CaLaPdAu (Amm2)
functional: TPSS
computed electronic band gap: 0.00 eV